DFT results

According to r2SCAN, monoclinic Tl$_2$Y$_2$S$_3$O [Pm, #6] (lattice parameters set to K$_2$Y$_2$S$_3$O values) has a CBM effective mass of 0.66 m_0.
According to PET-MAD-S 1.6 (machine-learned potential), tetragonal ScInN$_2$ [P4/mmm, #123] (uniaxial strain ε = +1% along [001]) has a volume of 12.0 Å3/atom.
At the RPBE level, hexagonal SiGe [P6$_3$/mmc, #194] shows an electronic DOS in a window of about ±0.2 eV centered on the Fermi energy of 0.369 states/eV per atom and an average electron speed at the Fermi level of 11.17 10⁵ m/s.
According to PBE+U, orthorhombic AgGaMnO$_4$ [Cmcm, #63] has a lattice parameter along the a axis of 5.747 angstrom, a unit-cell parameter b of 8.620 angstrom and a unit-cell parameter c of 6.879 angstrom.
According to r2SCAN, hexagonal MnFeSi [P6$_3$/mmc, #194] (lattice parameters set to MnFeGe values) has a magnetic moment of 1.77 μB/atom.
At the PBE level, orthorhombic Ti$_3$GeO$_8$ [Cmmm, #65] ((010) biaxial strain, ε = -1.2%) shows a distance from Ge to its farthest first-shell neighbor of 1.927 angstrom and a (010) out-of-plane strain of 0.414 %.
At the PBEsol level, orthorhombic Ti$_2$SiGe [Pmmm, #47] ((001) biaxial strain, ε = -0.75%) shows an electronic DOS in a window of about ±0.2 eV centered on the Fermi energy of 0.591 states/eV per atom and an average in-plane normal stress (+ tensile, − compressive) of -2.038 GPa.
According to MACE-MPA-0 (machine-learned potential), orthorhombic WMo$_5$C$_6$ [Amm2, #38] has a Voigt–Reuss–Hill shear modulus of 163.6 GPa, an E$_{VRH}$ of 429.9 GPa, a Poisson's ratio (Hill) of 0.314, a longitudinal acoustic velocity (polycrystalline average) of 7.804 km s⁻¹, a speed of sound (shear waves, polycrystal) of 4.065 km s⁻¹ and a θ$_D$^el of 622.7 K.
According to PW91, tetragonal Ba$_2$ZrPbO$_6$ [P4/mmm, #123] (uniaxially strained by +3% along [001], zero transverse strain) has an E$_{strain}$ of 9.616 meV atom⁻¹ and a uniaxial stress σ (positive in tension) of 6.056 GPa.
At the PBEsol level, NaCl-type hafnium(IV) carbide (uniaxial strain ε = +2% along [001]) (remark: without LO-TO splitting) shows a highest Γ-point phonon frequency of 476 cm-1.
According to Stillinger-Weber (force field), tetragonal CdHg$_4$Te$_5$ [I$\bar{4}$m2, #119] has a volume of 33.8 Å3/atom.
According to MACE-MPA-0 (machine-learned potential), inverse perovskite Sc$_3$AlN has a volume of 17.1 Å3/atom.